Simulation summary

1. CdHgS2 (P-4m2): PET-OMat-S (machine-learned potential) stiffness matrix element C44 25.37 GPa, νH 0.349, longitudinal wave speed cL in a polycrystal 3.537 km s⁻¹, transverse elastic wave velocity in the polycrystal 1.703 km s⁻¹, ΘD (elastic) 191.1 K
2. trigonal Al2NP (P3m1): r2SCAN meta-GGA stiffness matrix element C44 58.60 GPa, νH 0.264, hardness (Vickers, empirical estimate) 10.36 GPa, longitudinal wave speed cL in a polycrystal 8.820 km s⁻¹, transverse elastic wave velocity in the polycrystal 4.996 km s⁻¹, ΘD (elastic) 671.5 K
3. Sc2YN3 (I4/mmm): PET-OMAD-S (machine-learned potential) stiffness matrix element C44 143.0 GPa, νH 0.185, longitudinal wave speed cL in a polycrystal 8.700 km s⁻¹, transverse elastic wave velocity in the polycrystal 5.410 km s⁻¹, ΘD (elastic) 769.4 K
4. tetragonal CoRuAl2 (P4/mmm): PET-OMat-S (machine-learned potential) stiffness matrix element C44 120.9 GPa
5. trigonal In2SSe2 (P-3m1): PET-OMat-S+D3(BJ) (machine-learned potential) stiffness matrix element C44 10.42 GPa, νH 0.299
6. rhombohedral InSbSeTe2 (R3m): PBE+D3(BJ) stiffness matrix element C44 13.12 GPa
7. tetragonal CoCuInAl (P4mm): PET-OMat-S (machine-learned potential) stiffness matrix element C44 58.83 GPa, νH 0.314, longitudinal wave speed cL in a polycrystal 4.808 km s⁻¹, transverse elastic wave velocity in the polycrystal 2.504 km s⁻¹, ΘD (elastic) 343.3 K
8. rhombohedral YGaN2 (R-3m): PET-MAD-S 1.6 (machine-learned potential) stiffness matrix element C44 70.80 GPa, νH 0.353, longitudinal wave speed cL in a polycrystal 6.381 km s⁻¹, transverse elastic wave velocity in the polycrystal 3.042 km s⁻¹, ΘD (elastic) 445.8 K
9. tetragonal TlIn2P3 (I-4m2): DFT-LDA (remark: doubtful) stiffness matrix element C44 39.08 GPa, νH 0.309, longitudinal wave speed cL in a polycrystal 4.270 km s⁻¹, transverse elastic wave velocity in the polycrystal 2.244 km s⁻¹, ΘD (elastic) 253.9 K
10. cubic AuIn2 (Fm-3m): DFT (PBE) stiffness matrix element C44 19.11 GPa
11. Pt4CuAl3 (P3m1): MACE-MPA-0 (machine-learned potential) stiffness matrix element C44 61.50 GPa
12. hexagonal Ni2CoPd (P-6m2): EAM (force field) stiffness matrix element C44 44.13 GPa, νH 0.343, longitudinal wave speed cL in a polycrystal 4.815 km s⁻¹, transverse elastic wave velocity in the polycrystal 2.357 km s⁻¹, ΘD (elastic) 342.9 K
13. Mg8S3Se3Te2 (P3m1): PET-OMat-S (machine-learned potential) stiffness matrix element C44 13.42 GPa
14. rock salt TiN: DFT (PBE) stiffness matrix element C44 162.4 GPa, νH 0.228, longitudinal wave speed cL in a polycrystal 9.897 km s⁻¹, transverse elastic wave velocity in the polycrystal 5.878 km s⁻¹, ΘD (elastic) 912.3 K; vs lab value: C44 163 GPa (cubic), Poisson's ratio 0.25, longitudinal speed of sound 9.4 km/s (Brillouin scattering), transverse speed of sound 5.72 km/s (Brillouin scattering), Debye temperature 636 K (B1, calorimetric, computed per mole of metal atoms only, low-temperature specific heat)
15. MgCu3O4 (P3m1): MACE-MPA-0 (machine-learned potential) stiffness matrix element C44 18.90 GPa, νH 0.420, longitudinal wave speed cL in a polycrystal 5.599 km s⁻¹, transverse elastic wave velocity in the polycrystal 2.076 km s⁻¹, ΘD (elastic) 308.5 K
16. rhombohedral Zn2SnGeO6 (R3): MACE-MPA-0+D3(BJ) (machine-learned potential) stiffness matrix element C44 81.29 GPa